DFT results

Calculations on adsorbed CH₃F on Si-terminated C54-TiSi₂(111) with rev-vdW-DF2 yield an adsorbate C–H bond length of 1.10 Å and an adsorbate C–F bond length of 1.40 Å.

Calculations on CH₄ adsorbate on the silicon-terminated (112) face of tetragonal-phase MoSi₂ with rev-vdW-DF2 yield an adsorbate C–H bond length of 1.10 Å.

Calculations on SiF3CH3 adsorbed on Si-terminated CoSi2(111) with rev-vdW-DF2 yield an adsorbate C–H bond length of 1.10 Å, an adsorbate C–Si bond length of 1.83 Å and an adsorbate Si–F bond length of 1.59 Å.

With rev-vdW-DF2, we obtain for Al(C2H5)2(acac) adsorbed on Al/Co-terminated CoAl(110) (acac: acetylacetonate) (remark: the program warned about an electronic state) an adsorbate C–H bond length of 1.16 Å, an adsorbate Al–O bond length of 1.86 Å and a longest C–O bond in the adsorbed species of 1.47 Å.

Calculations on AlH(CH₃)Br on Al-terminated gamma-TiAl(110) with rev-vdW-DF2 (remark: some starts fell apart, so it may be short-lived) yield an adsorbate C–H bond length of 1.10 Å and an adsorbate Al–H bond length of 1.80 Å.

With rev-vdW-DF2, we obtain for CH3F adsorbed on Ru(0001) an adsorbate C–H bond length of 1.10 Å and an adsorbate C–F bond length of 1.42 Å.

Calculations on Rh(CH₃C(O)CC(CH₃)O)(ads) on RhAl(110) (Al/Rh-terminated) with rev-vdW-DF2 yield an adsorbate C–H bond length of 1.18 Å, a maximum C-C bond length within the adsorbate of 1.51 Å and a longest C–O bond in the adsorbed species of 1.33 Å.

With rev-vdW-DF2, we obtain for adsorbed C₂H₆ on Al-terminated θ-CuAl₂(001) an adsorbate C–H bond length of 1.10 Å and a carbon–carbon bond length in the adsorbate of 1.53 Å.

With rev-vdW-DF2, we obtain for MoO(CH2CHCH2) adsorbed on Mo(110) an adsorbate C–H bond length of 1.14 Å and an adsorbate Mo–O bond length of 2.07 Å.